amorphous InGaZnO_x (In/Ga/Zn molar ratio 5/1/3), O atom (neighbours Ga at 1.86 Å (which has 4 O), In at 2.11 Å (5 O), In at 2.29 Å (5 O), In at 2.53 Å (6 O); 2.48 Å from the defect) at interstitial H (charge -1; as H on metal; nearest metals Zn at 1.7 Å, In at 1.9 Å, Zn at 2.5 Å, Ga at 2.9 Å and In at 3.2 Å)
functional: r²SCAN
remark: such values missed their lab check; a learned potential made the glass; usually not the lowest form at this charge
nuclear quadrupole coupling constant C_Q of ¹⁷O: 4.12 MHz
electric-field-gradient (EFG) asymmetry η: 0.77

amorphous InGaZnO_x (In/Ga/Zn molar ratio 2/1/3), O atom (bonded to 2 In, 1 Ga and 1 Zn; to 1 In, 1 Ga and 1 Zn without the defect; 3.96 Å from the defect) at an O vacancy with one H 2.2 Å away (charge -1; as H on metal; the missing O was bonded to 1 Ga and 2 Zn; the metals nearest to the vacant site are In at 1.6 Å, In at 1.8 Å, Ga at 2.5 Å, Zn at 2.6 Å and Zn at 3.2 Å)
functional: HSE06 on r2SCAN geometries
remark: such values missed their lab check; a learned potential made the glass; the structure isn't a minimum in HSE06; metals trap two of the electrons, and in HSE06 such forms are almost never as stable as charge +1; includes a lasting rearrangement of the glass
nuclear quadrupole coupling constant C_Q of ¹⁷O: 3.41 MHz

amorphous InGaO_x (In/Ga = 1/5), O atom (bonded to 3 Ga; 2.52 Å from the defect) at an O vacancy with one H 3.0 Å away (charge -1; as H on metal; the missing O was bonded to 3 Ga; the metals nearest to the vacant site are Ga at 1.4 Å, Ga at 1.7 Å, Ga at 2.2 Å, Ga at 3.5 Å and Ga at 3.5 Å)
functional: HSE06 on r2SCAN geometries
remark: such values missed their lab check; a learned potential made the glass; metals trap two of the electrons, and in HSE06 such forms are almost never as stable as charge +1; includes a lasting rearrangement of the glass
nuclear quadrupole coupling constant C_Q of ¹⁷O: 4.52 MHz

amorphous InZnO_x (In/Zn = 1/1), O atom (bonded to 3 In; 2.94 Å from the defect) at an O vacancy holding one H (charge +1; as H on metal; the missing O was bonded to 2 In and 2 Zn; nearest metals Zn at 1.9 Å, In at 2.1 Å, In at 2.2 Å, Zn at 2.3 Å and Zn at 3.0 Å)
functional: HSE06 on r2SCAN geometries
remark: such values missed their lab check; a learned potential made the glass
nuclear quadrupole coupling constant C_Q of ¹⁷O: 2.52 MHz

amorphous InGaO_x (In/Ga = 1/1), O atom (bonded to 3 In and 1 Ga; 2.41 Å from the defect) at an O vacancy holding one H (charge +1; as H on metal; the missing O was bonded to 1 In and 2 Ga; nearest metals Ga at 1.9 Å, In at 2.2 Å, Ga at 2.4 Å, Ga at 2.9 Å and Ga at 3.5 Å)
functional: LAK on r2SCAN geometries
remark: such values missed their lab check; a learned potential made the glass; the sign means little, as η is near 1
nuclear quadrupole coupling constant C_Q of ¹⁷O: -2.64 MHz

amorphous InZnO_x (In/Zn = 1/3), O atom (bonded to 1 In and 3 Zn at 1.94 to 2.15 Å), pristine structure from quench run 7
functional: r2SCAN with semicore states
remark: such values missed their lab check; a learned potential made the glass
nuclear quadrupole coupling constant C_Q of ¹⁷O: -1.60 MHz

amorphous In-Ga-Zn oxide (In:Ga:Zn = 5:1:6), O atom (bonded to 2 In and 2 Zn at 2.00 to 2.34 Å), defect-free, quenched sample 6
functional: LAK on r2SCAN geometries
remark: such values missed their lab check; a learned potential made the glass; the sign means little, as η is near 1
nuclear quadrupole coupling constant C_Q of ¹⁷O: -2.51 MHz

amorphous In-Ga-Zn oxide (In:Ga:Zn = 2:3:1), O atom (bonded to 1 In and 2 Ga; to 3 Ga without the defect; 2.75 Å from the defect) at an O vacancy holding one H (charge +1; as H on metal; the missing O was bonded to 1 In and 2 Ga; nearest metals Ga at 1.8 Å, In at 1.9 Å, Ga at 2.8 Å, Ga at 3.3 Å and Ga at 3.4 Å)
functional: HSE06 on r2SCAN geometries
remark: such values missed their lab check; a learned potential made the glass
nuclear quadrupole coupling constant C_Q of ¹⁷O: 5.40 MHz

amorphous InGaZnO_x (In/Ga/Zn molar ratio 3/1/2), O atom (neighbours Zn at 1.94 Å (which has 4 O), In at 2.08 Å (6 O), In at 2.21 Å (6 O), In at 2.28 Å (6 O); 2.69 Å from the defect) at interstitial H (charge -1; as H on metal; nearest metals In at 1.8 Å, Zn at 2.0 Å, Ga at 2.7 Å, In at 2.8 Å and Zn at 2.9 Å)
functional: r²SCAN
remark: such values missed their lab check; a learned potential made the glass; usually not the lowest form at this charge; includes a lasting rearrangement of the glass; the sign means little, as η is near 1
nuclear quadrupole coupling constant C_Q of ¹⁷O: -2.64 MHz
electric-field-gradient (EFG) asymmetry η: 0.93

amorphous In-Ga-Zn oxide (In:Ga:Zn = 1:3:2), O atom (bonded to 1 In, 1 Ga and 2 Zn; 2.88 Å from the defect) at interstitial H (charge +1; as a hydroxyl; nearest metals Ga at 2.3 Å, Ga at 2.4 Å, Zn at 2.5 Å, Zn at 2.9 Å and Ga at 3.1 Å)
functional: LAK on r2SCAN geometries
remark: such values missed their lab check; a learned potential made the glass; includes a lasting rearrangement of the glass
nuclear quadrupole coupling constant C_Q of ¹⁷O: -1.35 MHz

amorphous Ga-Zn oxide (Ga:Zn = 1:5), O atom (bonded to 4 Zn; 2.90 Å from the defect) at an O vacancy holding one H (charge +1; as H on metal; the missing O was bonded to 4 Zn; nearest metals Zn at 1.6 Å, Zn at 2.0 Å, Zn at 2.1 Å, Zn at 2.9 Å and Zn at 3.5 Å)
functional: r²SCAN
remark: such values missed their lab check; a learned potential made the glass
nuclear quadrupole coupling constant C_Q of ¹⁷O: 2.42 MHz
electric-field-gradient (EFG) asymmetry η: 0.55

amorphous GaZnO_x (Ga/Zn = 2/1), O atom (bonded to 2 Ga and 1 Zn; 3.06 Å from the defect) at interstitial H (charge -1; as a hydroxyl; nearest metals Ga at 2.5 Å, Zn at 2.5 Å, Ga at 2.5 Å, Ga at 2.7 Å and Ga at 2.8 Å)
functional: HSE06 on r2SCAN geometries
remark: such values missed their lab check; a learned potential made the glass; metals trap two of the electrons
nuclear quadrupole coupling constant C_Q of ¹⁷O: 5.51 MHz

amorphous In-Ga-Zn oxide (In:Ga:Zn = 3:1:1), O atom (bonded to 2 In, 1 Ga and 1 Zn; 2.95 Å from the defect) at interstitial H (charge +1; as a hydroxyl; nearest metals Zn at 2.4 Å, In at 2.6 Å, In at 2.7 Å, In at 2.8 Å and In at 3.4 Å)
functional: r²SCAN
remark: such values missed their lab check; a learned potential made the glass
nuclear quadrupole coupling constant C_Q of ¹⁷O: 2.64 MHz
electric-field-gradient (EFG) asymmetry η: 0.40

amorphous InGaZnO_x (In/Ga/Zn molar ratio 1/4/1), O atom (bonded to 3 Ga; 3.79 Å from the defect) at an O vacancy holding two H (charge 0; as two H on metals; the missing O was bonded to 2 Ga and 1 Zn; nearest metals Ga at 1.8 Å, Ga at 2.4 Å, Zn at 2.6 Å, Ga at 3.0 Å and Ga at 3.6 Å)
functional: HSE06 on r2SCAN geometries
remark: such values missed their lab check; a learned potential made the glass; includes a lasting rearrangement of the glass
nuclear quadrupole coupling constant C_Q of ¹⁷O: 5.48 MHz

amorphous In-Ga oxide (In:Ga = 1:2), O atom (bonded to 3 Ga; 2.85 Å from the defect) at an O vacancy holding one H (charge +1; as H on metal; the missing O was bonded to 1 In and 2 Ga; nearest metals Ga at 1.7 Å, In at 2.2 Å, Ga at 2.4 Å, In at 3.2 Å and Ga at 3.6 Å)
functional: LAK on r2SCAN geometries
remark: such values missed their lab check; a learned potential made the glass
nuclear quadrupole coupling constant C_Q of ¹⁷O: 4.35 MHz

amorphous InZnO_x (In/Zn = 5/1), O atom (bonded to 2 In and 1 Zn; 3.97 Å from the defect) at interstitial H (charge -1; as H on metal; nearest metals In at 1.8 Å, In at 1.9 Å, In at 2.1 Å, Zn at 3.1 Å and In at 3.4 Å)
functional: LAK on r2SCAN geometries
remark: such values missed their lab check; a learned potential made the glass; the structure isn't a minimum in HSE06; usually not the lowest form at this charge
nuclear quadrupole coupling constant C_Q of ¹⁷O: 4.76 MHz

amorphous In-Ga-Zn oxide (In:Ga:Zn = 2:1:1), O atom (bonded to 2 In and 2 Zn; 3.87 Å from the defect) at an O vacancy holding one H (charge -1; as H on metal; the missing O was bonded to 1 Ga and 2 Zn; nearest metals Zn at 1.6 Å, Ga at 1.6 Å, Zn at 2.6 Å, Zn at 2.7 Å and Zn at 3.4 Å)
functional: HSE06 on r2SCAN geometries
remark: such values missed their lab check; a learned potential made the glass; it may ionize in a larger cell; metals trap two of the electrons, and in HSE06 such forms are almost never as stable as charge +1
nuclear quadrupole coupling constant C_Q of ¹⁷O: 2.01 MHz

amorphous InZnO_x (In/Zn = 2/1), O atom (bonded to 3 In and 1 Zn; 3.86 Å from the defect) at an O vacancy (charge +2; the missing O was bonded to 2 In and 2 Zn; nearest metals Zn at 2.0 Å, In at 2.2 Å, Zn at 2.3 Å, In at 2.4 Å and In at 3.6 Å)
functional: r²SCAN
remark: such values missed their lab check; a learned potential made the glass; includes a lasting rearrangement of the glass
nuclear quadrupole coupling constant C_Q of ¹⁷O: -3.28 MHz
electric-field-gradient (EFG) asymmetry η: 0.18

amorphous GaZnO_x (Ga/Zn = 1/1), O atom (bonded to 2 Ga and 1 Zn; 3.52 Å from the defect) at interstitial H (charge +1; as a hydroxyl; nearest metals Zn at 2.4 Å, Zn at 2.4 Å, Zn at 2.6 Å, Ga at 2.7 Å and Zn at 2.7 Å)
functional: r²SCAN
remark: such values missed their lab check; a learned potential made the glass; includes a lasting rearrangement of the glass
nuclear quadrupole coupling constant C_Q of ¹⁷O: 5.92 MHz
electric-field-gradient (EFG) asymmetry η: 0.51

amorphous In-Ga-Zn oxide (In:Ga:Zn = 2:1:2), O atom (bonded to 1 In and 3 Zn; 3.11 Å from the defect) at an O vacancy holding one H (charge -1; as H on metal; the missing O was bonded to 2 In and 2 Zn; nearest metals In at 2.0 Å, Zn at 2.0 Å, In at 2.1 Å, Zn at 2.3 Å and Ga at 3.4 Å)
functional: r²SCAN
remark: such values missed their lab check; a learned potential made the glass; it may ionize in a larger cell; metals trap two of the electrons, and in HSE06 such forms are almost never as stable as charge +1
nuclear quadrupole coupling constant C_Q of ¹⁷O: -2.94 MHz
electric-field-gradient (EFG) asymmetry η: 0.70

amorphous-phase In2O3, O atom (bonded to 4 In at 2.12 to 2.36 Å), pristine structure from quench run 7
functional: r2SCAN with semicore states
remark: such values missed their lab check; a learned potential made the glass
nuclear quadrupole coupling constant C_Q of ¹⁷O: -3.06 MHz

amorphous InGaZnO_x (In/Ga/Zn molar ratio 10/1/1), O atom (bonded to 2 In and 1 Zn; 3.05 Å from the defect) at an O vacancy holding two H (charge +2; as one H on metal and a hydroxyl; the missing O was bonded to 3 In and 1 Ga; nearest metals Ga at 1.8 Å, In at 2.2 Å, In at 2.5 Å, In at 2.8 Å and In at 3.6 Å)
functional: HSE06 on r2SCAN geometries
remark: such values missed their lab check; a learned potential made the glass; includes a lasting rearrangement of the glass
nuclear quadrupole coupling constant C_Q of ¹⁷O: 3.78 MHz

amorphous In-Zn oxide (In:Zn = 1:5), O atom (bonded to 4 Zn at 1.92 to 2.11 Å), defect-free, quenched sample 4
functional: r2SCAN with semicore states
remark: such values missed their lab check; a learned potential made the glass
nuclear quadrupole coupling constant C_Q of ¹⁷O: -1.92 MHz

amorphous InGaZnO_x (In/Ga/Zn molar ratio 1/3/6), O atom (bonded to 2 Ga and 1 Zn at 1.84 to 1.91 Å), pristine structure from quench run 8
functional: LAK on r2SCAN geometries
remark: such values missed their lab check; a learned potential made the glass
nuclear quadrupole coupling constant C_Q of ¹⁷O: 5.34 MHz

a-InGaZnO4 (cooling rate 270 K/ps), O atom (bonded to 2 In and 1 Zn; 3.45 Å from the defect) at an O vacancy with one H 3.5 Å away (charge -1; as H on metal; the missing O was bonded to 1 In and 3 Zn; the metals nearest to the vacant site are In at 1.6 Å, In at 1.8 Å, Zn at 2.0 Å, Zn at 3.6 Å and In at 3.9 Å)
functional: LAK on r2SCAN geometries
remark: such values missed their lab check; a learned potential made the glass; metals trap two of the electrons, and in HSE06 such forms are almost never as stable as charge +1; includes a lasting rearrangement of the glass
nuclear quadrupole coupling constant C_Q of ¹⁷O: 3.28 MHz

amorphous-phase Ga2O3, O atom (bonded to 3 Ga at 1.79 to 1.97 Å), pristine structure from quench run 8
functional: LAK on r2SCAN geometries
remark: such values missed their lab check; a learned potential made the glass
nuclear quadrupole coupling constant C_Q of ¹⁷O: 2.84 MHz

amorphous In-Ga oxide (In:Ga = 2:1), O atom (neighbours Ga at 1.88 Å (which has 5 O), Ga at 1.98 Å (6 O), In at 2.18 Å (5 O), In at 2.50 Å (4 O); 2.75 Å from the defect) at an O vacancy (charge 0; the missing O was bonded to 4 In; nearest metals In at 1.6 Å, In at 2.2 Å, In at 2.2 Å, In at 2.6 Å and In at 3.6 Å)
functional: HSE06 on r2SCAN geometries
remark: such values missed their lab check; a learned potential made the glass
nuclear quadrupole coupling constant C_Q of ¹⁷O: 3.76 MHz
electric-field-gradient (EFG) asymmetry η: 0.89

amorphous Ga-Zn oxide (Ga:Zn = 1:2), O atom (bonded to 2 Ga and 1 Zn at 1.85 to 1.97 Å), defect-free, quenched sample 6
functional: LAK on r2SCAN geometries
remark: such values missed their lab check; a learned potential made the glass
nuclear quadrupole coupling constant C_Q of ¹⁷O: 4.52 MHz

amorphous GaZnO_x (Ga/Zn = 5/1), O atom (bonded to 3 Ga and 1 Zn; 2.63 Å from the defect) at interstitial H (charge +1; as a hydroxyl; nearest metals Ga at 2.3 Å, Zn at 2.3 Å, Ga at 2.6 Å, Ga at 2.7 Å and Ga at 2.8 Å)
functional: HSE06 on r2SCAN geometries
remark: such values missed their lab check; a learned potential made the glass; includes a lasting rearrangement of the glass; the sign means little, as η is near 1
nuclear quadrupole coupling constant C_Q of ¹⁷O: -3.38 MHz

amorphous InGaZnO_x (In/Ga/Zn molar ratio 1/1/4), O atom (bonded to 4 Zn; 2.82 Å from the defect) at an O vacancy (charge 0; the missing O was bonded to 1 In, 1 Ga and 2 Zn; nearest metals Ga at 1.6 Å, Zn at 1.7 Å, In at 2.1 Å, Zn at 2.6 Å and Ga at 3.3 Å)
functional: LAK on r2SCAN geometries
remark: such values missed their lab check; a learned potential made the glass
nuclear quadrupole coupling constant C_Q of ¹⁷O: 2.60 MHz

amorphous InGaO_x (In/Ga = 3/1), O atom (bonded to 2 In and 1 Ga; 4.00 Å from the defect) at an O vacancy (charge +2; the missing O was bonded to 2 In and 1 Ga; nearest metals In at 2.3 Å, Ga at 2.3 Å, In at 2.4 Å, Ga at 3.2 Å and In at 3.4 Å)
functional: HSE06 on r2SCAN geometries
remark: such values missed their lab check; a learned potential made the glass; includes a lasting rearrangement of the glass
nuclear quadrupole coupling constant C_Q of ¹⁷O: 5.54 MHz

amorphous InZnO_x (In/Zn = 1/2), O atom (bonded to 1 In and 3 Zn; 3.04 Å from the defect) at interstitial H (charge +1; as a hydroxyl; nearest metals Zn at 2.4 Å, Zn at 2.5 Å, Zn at 2.6 Å, In at 2.7 Å and Zn at 3.0 Å)
functional: HSE06 on r2SCAN geometries
remark: such values missed their lab check; a learned potential made the glass
nuclear quadrupole coupling constant C_Q of ¹⁷O: -1.95 MHz